| compound | space group | system | theory | remark | result |
|---|---|---|---|---|---|
| Ge₂Lu₂O₇ | #2 | antimony-on-germanium substitution, 2i position, fractional coordinates 0.23, 0.94, 0.35 | DD-RSH-CAM | - | charge-state transition level (+/-) referenced to the VBM 5.29 eV; charge-state transition level (+/-) under the CBM 1.62 eV |
| delafossite CuO₂Y | #166 | magnesium-on-copper substitution | r2SCAN with HSE06 band edges | further charges may be stable | charge-state transition level (-/3-) referenced to the VBM 3.59 eV; charge-state transition level (-/3-) under the CBM 0.33 eV |
| ZB InP | - | tantalum-on-indium substitution | hybrid DFT (HSE06) | - | charge-state transition level (2+/+) referenced to the VBM 0.48 eV; charge-state transition level (2+/+) under the CBM 0.93 eV; charge-state transition level (+/0) referenced to the VBM 0.91 eV; charge-state transition level (+/0) under the CBM 0.51 eV |
| periclase (MgO) | - | interstitial copper | r2SCAN with HSE06 band edges | further charges may be stable | charge-state transition level (2+/+) referenced to the VBM 1.22 eV; charge-state transition level (2+/+) under the CBM 5.33 eV |
| orthorhombic Sb₂Se₃ | - | fluorine-on-selenium substitution, crystallographic site 4c, frac. coords. [0.24, 0.25, 0.23] | DD-RSH-CAM | The perfect crystal gains by a distortion that a defect or a carrier set off in another calculation, so it is probably unstable at 0 K, and these numbers are for the undistorted form | charge-state transition level (+/-) referenced to the VBM 0.70 eV; charge-state transition level (+/-) under the CBM 0.28 eV |
| N₁₂P₆SZn₄ | #217 | sulfur antisite on the zinc site | r2SCAN with HSE06 band edges | - | charge-state transition level (3+/2+) referenced to the VBM 0.13 eV |
| B₅O₁₂Tm₃ | #53 | zirconium-on-thulium substitution, on the 4e position, fractional coordinates 0.13, 0, 0 | hybrid DFT (HSE06) | 4f levels left out | charge-state transition level (0/-) referenced to the VBM 7.01 eV; charge-state transition level (0/-) under the CBM 0.16 eV |
| andalusite (Al₂O₅Si) | - | interstitial oxygen | r2SCAN with HSE06 band edges | - | charge-state transition level (2+/+) referenced to the VBM 0.27 eV |
| rhombohedral LaAlO3 | R-3c | vacancy of O next to a vacancy of O | DFT (r2SCAN) | - | charge-state transition level (4+/2+) referenced to the VBM 2.61 eV; charge-state transition level (2+/+) referenced to the VBM 2.83 eV; charge-state transition level (+/0) referenced to the VBM 3.19 eV |
| RuMo2Se4 | P-1 | F on Se's site, site 2i at 0.28 0.79 0.78 | hybrid DFT (HSE06) | further charges may be stable | charge-state transition level (+/0) referenced to the VBM 0.58 eV; charge-state transition level (+/0) under the CBM 0.33 eV |
| BaO₅PtSm₂ | #127 | vanadium-on-platinum substitution | hybrid DFT (HSE06) | 4f levels left out | charge-state transition level (2-/3-) referenced to the VBM 3.53 eV; charge-state transition level (2-/3-) under the CBM 0.37 eV |
| ZB AsGa | - | sodium-on-gallium substitution | hybrid DFT (HSE06) | further charges may be stable | charge-state transition level (0/-) referenced to the VBM 0.43 eV; charge-state transition level (0/-) under the CBM 0.93 eV; charge-state transition level (-/2-) referenced to the VBM 0.66 eV; charge-state transition level (-/2-) under the CBM 0.69 eV |